When rhombohedral NaLaTeS (#166) is calculated with HSE06 hybrid DFT, the computed minimum vertical gap between the valence and conduction bands is 3.54 eV, the computed electronic band gap E<sub>g</sub> with SOC included is 2.90 eV and the computed smallest same-k valence-to-conduction gap with SOC is 3.36 eV.
We ran r2SCAN meta-GGA on monoclinic Tl<sub>2</sub>Pt(CN)<sub>4</sub> (#14) and found that its ∂E<sub>g</sub>/∂p is -236 meV/GPa, its computed change in band gap per unit volumetric strain is 4.24 eV, its computed hydrostatic deformation potential of the lowest direct gap (dE/d ln V) is 3.65 eV and its hydrostatic bulk modulus is 17.9 GPa.